formula & case & functional & remark & quadrupole coupling C_Q of ²H [MHz] & field-gradient asymmetry η \\
\hline
amorphous 3:1:2 indium-gallium-zinc oxide & H atom (of a hydroxyl; nearest O at 0.977 and 1.90 Å; its O has Zn at 2.05 Å (which has 4 O), In at 2.39 Å (4 O), In at 2.64 Å (6 O)) at interstitial H (charge -1; as a hydroxyl; nearest metals Zn at 2.3 Å, Zn at 2.5 Å, In at 2.6 Å, In at 2.6 Å and In at 2.9 Å) & HSE06 on r2SCAN geometries & such values missed their lab check, which had only other elements; a learned potential made the glass; it may ionize in a larger cell; metals trap two of the electrons, and in HSE06 such forms are almost never as stable as charge +1 & 0.260 & 0.06 \\
amorphous InGaZnO$_4$ (a-InGaZnO$_4$) & H atom (neighbours Ga at 1.56 Å (which has 4 O); nearest O at 2.81 and 2.84 Å) at an O vacancy holding one H (charge -1; as H on metal; the missing O was bonded to 2 Ga and 1 Zn; nearest metals Ga at 1.9 Å, Zn at 2.5 Å, Ga at 2.9 Å, Ga at 3.1 Å and In at 3.6 Å) & DFT (r2SCAN) & such values missed their lab check, which had only other elements; a learned potential made the glass; metals trap two of the electrons, and in HSE06 such forms are almost never as stable as charge +1; includes a lasting rearrangement of the glass & 0.075 & 0.01 \\
amorphous 1:1:2 indium-gallium-zinc oxide & H atom (neighbours Zn at 1.71 Å (which has 3 O), In at 1.91 Å (5 O); nearest O at 2.65 and 2.67 Å) at interstitial H (charge -1; as H on metal; nearest metals Zn at 1.7 Å, In at 1.9 Å, Zn at 3.2 Å, Ga at 3.3 Å and Ga at 3.3 Å) & HSE06 on r2SCAN geometries & such values missed their lab check, which had only other elements; a learned potential made the glass; usually not the lowest form at this charge & 0.077 & 0.04 \\
amorphous In-Ga-Zn oxide (In:Ga:Zn = 10:1:1) & H atom (neighbours In at 1.83 Å (which has 4 O), In at 1.94 Å (4 O); nearest O at 2.66 and 2.75 Å) at an O vacancy holding one H (charge +1; as H on metal; the missing O was bonded to 3 In; nearest metals In at 2.0 Å, In at 2.3 Å, In at 2.4 Å, In at 3.1 Å and In at 3.6 Å) & HSE06 on r2SCAN geometries & such values missed their lab check, which had only other elements; a learned potential made the glass & 0.065 & 0.32 \\
amorphous 1:2:1 indium-gallium-zinc oxide & H atom (neighbours In at 1.78 Å (which has 4 O); nearest O at 2.58 and 2.73 Å) at interstitial H (charge -1; as H on metal; nearest metals In at 1.8 Å, In at 2.6 Å, In at 3.2 Å, In at 3.4 Å and Ga at 3.4 Å) & LAK on r2SCAN geometries & such values missed their lab check, which had only other elements; a learned potential made the glass; usually not the lowest form at this charge & 0.050 & 0.10 \\
In-Zn-O in the amorphous phase (In:Zn at. ratio 1:3) & H atom (of a hydroxyl; nearest O at 0.977 and 1.91 Å; its O has Zn at 2.00 Å (which has 4 O), Zn at 2.17 Å (4 O), In at 2.33 Å (4 O)) at interstitial H (charge -1; as a hydroxyl; nearest metals Zn at 2.4 Å, Zn at 2.5 Å, Zn at 2.6 Å, Zn at 2.6 Å and Zn at 2.7 Å) & DFT (r2SCAN) & such values missed their lab check, which had only other elements; a learned potential made the glass; it may ionize in a larger cell; metals trap two of the electrons, and in HSE06 such forms are almost never as stable as charge +1 & 0.258 & 0.02 \\
amorphous In-Ga-Zn oxide (In:Ga:Zn = 4:2:3) & H atom (of a hydroxyl; nearest O at 0.975 and 1.88 Å; its O has Zn at 2.12 Å (which has 4 O), In at 2.22 Å (6 O), In at 2.38 Å (4 O)) at interstitial H (charge -1; as a hydroxyl; nearest metals Zn at 2.7 Å, Ga at 2.7 Å, Zn at 2.7 Å, In at 2.8 Å and In at 3.0 Å) & DFT (r2SCAN) & such values missed their lab check, which had only other elements; a learned potential made the glass; metals trap two of the electrons, and in HSE06 such forms are almost never as stable as charge +1; includes a lasting rearrangement of the glass & 0.261 & 0.04 \\
In-Ga-O in the amorphous phase (In:Ga at. ratio 3:1) & H atom (of a hydroxyl; nearest O at 1.021 and 1.50 Å; its O has Ga at 1.92 Å (which has 5 O), In at 2.14 Å (6 O), In at 2.25 Å (6 O)) at interstitial H (charge +1; as a hydroxyl; nearest metals Ga at 2.4 Å, In at 2.5 Å, Ga at 2.5 Å, In at 2.5 Å and In at 2.6 Å) & LAK on r2SCAN geometries & such values missed their lab check, which had only other elements; a learned potential made the glass; the structure isn't a minimum in HSE06 & 0.135 & 0.03 \\
In-Ga-O in the amorphous phase (In:Ga at. ratio 1:1) & H atom (neighbours Ga at 1.66 Å (which has 4 O), In at 1.96 Å (5 O); nearest O at 2.58 and 2.58 Å) at an O vacancy holding one H (charge +1; as H on metal; the missing O was bonded to 3 In and 1 Ga; nearest metals Ga at 1.9 Å, In at 2.2 Å, In at 2.5 Å, In at 2.8 Å and In at 3.2 Å) & LAK on r2SCAN geometries & such values missed their lab check, which had only other elements; a learned potential made the glass & 0.063 & 0.45 \\
amorphous In-Ga-Zn oxide (In:Ga:Zn = 5:1:6) & H atom (neighbours Ga at 1.64 Å (which has 3 O), Zn at 1.68 Å (3 O); nearest O at 2.62 and 2.64 Å) at an O vacancy holding two H (charge +2; as one H on metal and a hydroxyl; the missing O was bonded to 1 In, 1 Ga and 1 Zn; nearest metals Zn at 1.7 Å, Ga at 2.0 Å, In at 2.8 Å, Zn at 3.3 Å and Zn at 3.3 Å) & DFT (r2SCAN) & such values missed their lab check, which had only other elements; a learned potential made the glass & 0.085 & 0.24 \\
amorphous In-Ga-Zn oxide (In:Ga:Zn = 2:2:1) & H atom (of a hydroxyl; nearest O at 0.979 and 2.12 Å; its O has Ga at 2.02 Å (which has 5 O), Zn at 2.07 Å (4 O), In at 2.48 Å (6 O)) at interstitial H (charge +1; as a hydroxyl; nearest metals Ga at 2.5 Å, Zn at 2.6 Å, In at 2.8 Å, In at 2.8 Å and In at 3.0 Å) & DFT (r2SCAN) & such values missed their lab check, which had only other elements; a learned potential made the glass & 0.258 & 0.07 \\
Ga-Zn-O in the amorphous phase (Ga:Zn at. ratio 1:5) & H atom (neighbours Ga at 1.59 Å (which has 3 O), Zn at 1.74 Å (3 O); nearest O at 2.75 and 2.83 Å) at an O vacancy holding one H (charge +1; as H on metal; the missing O was bonded to 2 Ga and 1 Zn; nearest metals Ga at 1.7 Å, Zn at 1.8 Å, Ga at 3.0 Å, Zn at 3.5 Å and Zn at 3.5 Å) & DFT (r2SCAN) & such values missed their lab check, which had only other elements; a learned potential made the glass; includes a lasting rearrangement of the glass & 0.093 & 0.16 \\
amorphous 2:1:1 indium-gallium-zinc oxide & H atom (neighbours Ga at 1.54 Å (which has 3 O), In at 2.32 Å (6 O); nearest O at 2.41 and 2.46 Å) at interstitial H (charge -1; as H on metal; nearest metals Ga at 1.5 Å, In at 2.3 Å, In at 2.9 Å, In at 3.1 Å and In at 3.3 Å) & DFT (r2SCAN) & such values missed their lab check, which had only other elements; a learned potential made the glass; usually not the lowest form at this charge; includes a lasting rearrangement of the glass & 0.083 & 0.17 \\
In-Zn-O in the amorphous phase (In:Zn at. ratio 1:2) & H atom (of a hydroxyl; nearest O at 0.992 and 1.70 Å; its O has In at 2.11 Å (which has 4 O), In at 2.18 Å (6 O)) at an O vacancy holding two H (charge +2; as one H on metal and a hydroxyl; the missing O was bonded to 2 In and 2 Zn; nearest metals Zn at 1.9 Å, In at 2.0 Å, In at 2.3 Å, Zn at 3.0 Å and Zn at 3.5 Å) & LAK on r2SCAN geometries & such values missed their lab check, which had only other elements; a learned potential made the glass & 0.210 & 0.07 \\
amorphous 4:1:1 indium-gallium-zinc oxide & H atom (neighbours Ga at 1.57 Å (which has 3 O), In at 1.99 Å (5 O); nearest O at 2.24 and 2.51 Å) at an O vacancy holding one H (charge -1; as H on metal; the missing O was bonded to 2 In and 1 Ga; nearest metals In at 1.7 Å, In at 1.8 Å, In at 2.1 Å, In at 3.0 Å and In at 3.6 Å) & HSE06 on r2SCAN geometries & such values missed their lab check, which had only other elements; a learned potential made the glass; it may ionize in a larger cell; metals trap two of the electrons, and in HSE06 such forms are almost never as stable as charge +1 & 0.096 & 0.09 \\